DFT results

formula; symmetry; theory; result
triclinic Sn₅In₃₆CuNi₁₇Na; P1; DFT (r2SCAN); "energy above competing phases 28 meV/atom; states at Fermi level 0.19 per eV per atom"
tetragonal LiAsTeO₆; P4₂nm; r2SCAN+rVV10; energy above competing phases 20 meV/atom